Simulation summary

crystal  case  method  remark  result
w-aluminum nitride  O(N)–O(N), charge -1, spin 1/2, about C1 symmetry, nucleus: Al with 4 N at 1.87 to 1.90 Å, 3.2 Å from the atom with the most spin  HSE06  this charge is never the stable one  ²⁷Al quadrupolar coupling constant 2.17 MHz; electric field gradient asymmetry parameter 0.87; spin density integrated over the atom's Voronoi cell 0.009 electrons; Ns↑ − Ns↓ in the atom's PAW sphere 0.003 electrons; local p-channel spin population (PAW-sphere projection) 0.003 electrons; d contribution to the site's PAW-sphere spin magnetisation 0.001 electrons
sapphire (alumina)  Na(Al), charge -1, spin 1/2, about C1 symmetry, nucleus: Al with 6 O at 1.78 to 2.03 Å, 1.96 Å from the atom with the most spin  PBEsol on HSE06 geometries  the sign means little, as η is near 1  ²⁷Al quadrupolar coupling constant 4.17 MHz